First-principles data

[DFT (LDA)] ordered Mg0.2Cd0.6Zn0.2Te in Cm, +2% biaxial strain in the (001) plane: hole mass (harmonic mean over directions) = 0.169 m_e